DFT results

According to r²SCAN+rVV10, the reaction [C4H9S]* + MoCl5 → Cl* + [C4H9S]MoCl4 at a full inhibitor layer of butanethiol (bound by BuSH + OH* → C4H9S* + H2O; 3.8 per nm²) on Ru(0001) surface covered by disordered RuO2 with 3.8 OH/nm² (Ru native-oxide model) (1.57 nm² periodic slab model) (remark: not checked against measurements; one patch of a glass that a learned potential made) has a ΔEr for non-interacting reactants going to non-interacting products of 0.32 eV.

At the transition-state theory on HSE06-D3(BJ)//r²SCAN+rVV10 level, Mo(CO)6 adsorbed on aminated monoclinic HfO2(001), with 3.8 bridging NH2 and 3.8 bridging OH per nm² (1.06 nm² cell) (remark: not checked against measurements; the slab has a lower form) shows an Arrhenius desorption activation energy of the intact molecule at 250 °C of 0.65 eV, a lg(k_des/s⁻¹), molecular desorption, T = 150 °C of 9.2, a lg(k_des/s⁻¹), molecular desorption, T = 250 °C of 10.7, a lg(k_des/s⁻¹), molecular desorption, T = 350 °C of 11.7 and a lg(k_des/s⁻¹), molecular desorption, T = 450 °C of 12.4.

At the r²SCAN+rVV10 level, the reaction [C12H28NSi]* + MoO2Cl2 → Cl* + [C12H28NSi]MoO2Cl* at a full inhibitor layer of (dimethylamino)dimethyl(octyl)silane (bound by SiMe2(nOct)(NMe2) → SiC12H28N* + ½ H2; 2.6 per nm²) on Mo (110), bare (1.54 nm² periodic slab model) (remark: not checked against measurements) shows a final-state energy with products adsorbed, relative to reactants at infinite separation of -0.73 eV.

According to optB88-vdW//r²SCAN+rVV10, the reaction C2H5O* + H2O → EtOH + OH* at a full inhibitor layer of ethanol (bound by EtOH + OH* → C2H5O* + H2O; 3.4 per nm²) on amorphous WO3 with 4.1 OH/nm² (model of the native oxide on W) (1.46 nm² periodic slab model) (remark: r2SCAN+rVV10 missed its lab check on layers' densities and losses; a lower path may exist; one patch of a glass that a learned potential made) has an activation barrier from the adsorbed state of 1.47 eV and a transition-state energy relative to the separated reactants of 0.90 eV.

According to transition-state theory on rev-vdW-DF2//r²SCAN+rVV10, bis(ethylcyclopentadienyl)ruthenium adsorbed on a full inhibitor layer of hexanethiol (bound by HexSH → C6H13S* + ½ H2; 5.7 per nm²), less one molecule per cell, on Ru (0001), bare (1.57 nm² periodic slab model) (remark: not checked against measurements; with estimated vibrations) has a lg(k_des/s⁻¹), molecular desorption, T = 150 °C of 12.8.

According to r²SCAN+rVV10, the reaction Mo(cht)(CO)2* + H2 → Mo(cht)(CO)2(H2) (which leaves the surface) on AlN(0001), with NH2 on three in four of the top Al atoms and NH3 on the rest, carrying the product of Mo(cht)(CO)3 → Mo(cht)(CO)2* + CO (1.00 nm² periodic slab model) (remark: not checked against measurements; a higher saddle may lie on the way; an unconfirmed saddle; the polar slab has an unscreened field) has an activation barrier from the adsorbed state of 0.67 eV and a transition-state energy relative to the separated reactants of 0.58 eV.

According to transition-state theory on r²SCAN+rVV10, the reaction [C6H6N]* + ZrCl4 → Cl* + [C6H6N]ZrCl3 at a full inhibitor layer of aniline (bound by aniline → C6H6N* + ½ H2; 4.5 per nm²) on pristine (100) surface of TiN (1.78 nm² slab cell, gas phase at 10 Pa) (remark: not checked against measurements; from a constrained structure, not a true saddle; the constraint may raise the top; with estimated vibrations) has an Arrhenius activation energy referenced to the adsorbed state at 250 °C of 1.40 eV, a log10(ν / s⁻¹) of the reaction out of the adsorbed state at 250 °C of 13.1, a log10 k_fwd (k_fwd in s⁻¹, adsorbed reactant) at 250 °C of -0.4 and a lg of the reactive collision probability at the surface at 250 °C of -15.3.

At the HSE06-D3(BJ)//r²SCAN+rVV10 level, the reaction Ru(CO)3(tmm·H)* + H2 → Ru(CO)2(tmm·H)(H2)* + CO on Si(100)-(2×1), with one H on each dimer atom, carrying the product of Si-H* + Ru(tmm)(CO)3 → Si-Ru(CO)3(tmm·H)* (1.18 nm² periodic slab model) (remark: not checked against measurements; the precursor's own reaction is doubtful) shows a ΔEr for non-interacting reactants going to non-interacting products of 0.99 eV.

According to rev-vdW-DF2//r²SCAN+rVV10, dicarbonyl(cyclopentadienyl)cobalt adsorbed on a full inhibitor layer of acetic acid (bound by AcOH + OH* → C2H3O2* + H2O; 3.4 per nm²) on amorphous SiO2 with 4.1 OH per nm² (1.45 nm² cell) (remark: not checked against measurements; one patch of a glass that a learned potential made; the slab has a lower form) has a molecular adsorption energy (negative if bound) of -0.56 eV.

At the r²SCAN+rVV10 level, MoCl5 adsorbed on a full inhibitor layer of benzenethiol (bound by PhSH → C6H5S* + ½ H2; 2.0 per nm²), less one molecule per cell, on W (110), bare (1.48 nm² periodic slab model) (remark: not checked against measurements) shows a molecular adsorption energy (negative if bound) of -6.98 eV.

At the optB88-vdW//r²SCAN+rVV10 level, bis(ethylcyclopentadienyl)ruthenium adsorbed on a full inhibitor layer of 1,2-ethanedithiol (bound by ethanedithiol + NH2* → C2H5S2* + NH3; 3.4 per nm²), less one molecule per cell, on amorphous Si3N4 with 4.3 NH2 and 4.3 NH per nm² (1.16 nm² cell) (remark: not checked against measurements; one patch of a glass that a learned potential made; the reference layer relaxed to a lower form; the slab has a lower form) shows a molecular adsorption energy (negative if bound) of -1.10 eV.

At the transition-state theory on rev-vdW-DF2//r²SCAN+rVV10 level, bis(tert-butylimido)bis(dimethylamido)molybdenum adsorbed on w-CoO(0001) with a bridging OH density of 5.7 × 10¹⁴ cm⁻² (Co native oxide model) (1.40 nm² slab cell, gas phase at 10 Pa) (remark: not checked against measurements; this method nearly closes the oxide's gap) shows a log10(equilibrium coverage) of the molecularly adsorbed species at 250 °C, as a fraction of sites and with reactions neglected of -6.4.